Simulation summary

Compound & Space group & Case & Method & Remark & Resonant phonon-scattering frequency [THz] \\
\hline
4H-SiC & P63mc & Zr on C's site, 4H polytype, quasi-cubic (k) C site, charge +1, 1 unpaired electron, Zr relaxed off the site & r2SCAN + T-matrix & not checked against measurements; the defect's scattering is probably a little low; a weak resonance can come from the cell's size; leaves out scattering by the defect's spin or reorientation & 4.6 \\